Calculations on barium calcium lead oxide (BaCa2PbO) (space group P4/mmm, No. 123) (+1% biaxial strain in (100), no Poisson relaxation) with DFT (PBE) yield a lowest zone-center optical phonon frequency (negative if imaginary) of 37.60 1/cm.

With PET-OMat-S (machine-learned potential), we obtain for titanium tungsten oxide (TiWO5) (space group Pm, No. 6) a lowest zone-center optical phonon frequency (negative if imaginary) of -367.0 1/cm.